HSE12s gives an InAl2As3(100) slab (Cmc2_1, #36) (12.3 Å film) an ionization energy of 5.86 eV.